| formula | symmetry | case | functional | result |
|---|---|---|---|---|
| La1 Si1 Zn1 | P6_3/mmc | - | HSE06 | average DOS within approximately ±0.2 eV of the Fermi level 0.552 states/eV per atom; G_VRH 63.13 GPa; VRH Young's modulus 149.8 GPa; C11 180.4 GPa; C12 39.37 GPa; C13 41.00 GPa |
| Ca2 Cu3 Sb1 | R-3m | lattice parameters set to Ca2Pd3Sb values | r²SCAN | average DOS within approximately ±0.2 eV of the Fermi level 0.483 states/eV per atom; Drude plasma energy ħω_p averaged over directions 4.373 eV; ωp (basal plane) 3.615 eV; Drude plasma energy ħω_p along the c axis 5.588 eV; orientationally averaged ρλ figure of merit 16.03 10⁻¹⁶ Ω m²; in-plane ρλ product 21.14 10⁻¹⁶ Ω m² |